DFT results

r2SCAN gives MnCo4Zn2 (Cmmm) a ħω_p of 5.62 eV, an rms band velocity at the Fermi level of 4.65 ×10⁵ m/s, a ρλ of 10.4 ×10⁻¹⁶ Ω m², a smallest intraband plasma frequency of 5.59 eV, a max. plasma freq. of 5.66 eV and a product of bulk resistivity and mean free path (ρ_0λ) along the optimal axis of 9.20 ×10⁻¹⁶ Ω m².
r2SCAN gives A15 Nb3Ga a ħω_p of 4.58 eV, an rms band velocity at the Fermi level of 2.97 ×10⁵ m/s and a ρλ of 7.60 ×10⁻¹⁶ Ω m².
r2SCAN gives Ca3Pd4Bi2As2 (#164) a ħω_p of 3.20 eV, an rms band velocity at the Fermi level of 5.83 ×10⁵ m/s, a ρλ of 29.0 ×10⁻¹⁶ Ω m², a smallest intraband plasma frequency of 0.97 eV, a max. plasma freq. of 3.86 eV and a product of bulk resistivity and mean free path (ρ_0λ) along the optimal axis of 20.0 ×10⁻¹⁶ Ω m².
r2SCAN gives BaGaAsF (#129) a ħω_p of 4.48 eV, an rms band velocity at the Fermi level of 10.3 ×10⁵ m/s, a ρλ of 28.3 ×10⁻¹⁶ Ω m², a smallest intraband plasma frequency of 0.36 eV, a max. plasma freq. of 5.49 eV and a product of bulk resistivity and mean free path (ρ_0λ) along the optimal axis of 19.1 ×10⁻¹⁶ Ω m².
r2SCAN gives Ca2GaSi2 (#12) a ħω_p of 2.75 eV, an rms band velocity at the Fermi level of 4.01 ×10⁵ m/s, a ρλ of 28.8 ×10⁻¹⁶ Ω m², a smallest intraband plasma frequency of 1.72 eV, a max. plasma freq. of 3.42 eV and a product of bulk resistivity and mean free path (ρ_0λ) along the optimal axis of 20.2 ×10⁻¹⁶ Ω m².
r2SCAN predicts that BaPdN (#131) has a ħω_p of 3.80 eV, an rms band velocity at the Fermi level of 5.33 ×10⁵ m/s, a ρλ of 18.3 ×10⁻¹⁶ Ω m², a smallest intraband plasma frequency of 0.92 eV, a max. plasma freq. of 4.61 eV and a product of bulk resistivity and mean free path (ρ_0λ) along the optimal axis of 12.4 ×10⁻¹⁶ Ω m².
r2SCAN predicts that SrCaAg2 (P4/mmm) has a ħω_p of 5.62 eV, an rms band velocity at the Fermi level of 6.61 ×10⁵ m/s, a ρλ of 11.3 ×10⁻¹⁶ Ω m², a smallest intraband plasma frequency of 5.59 eV, a max. plasma freq. of 5.68 eV and a product of bulk resistivity and mean free path (ρ_0λ) along the optimal axis of 11.2 ×10⁻¹⁶ Ω m².
r2SCAN predicts that Y2RhAl3 (#194) has a ħω_p of 2.53 eV, an rms band velocity at the Fermi level of 2.99 ×10⁵ m/s, a ρλ of 25.9 ×10⁻¹⁶ Ω m², a smallest intraband plasma frequency of 2.17 eV, a max. plasma freq. of 3.14 eV and a product of bulk resistivity and mean free path (ρ_0λ) along the optimal axis of 18.4 ×10⁻¹⁶ Ω m².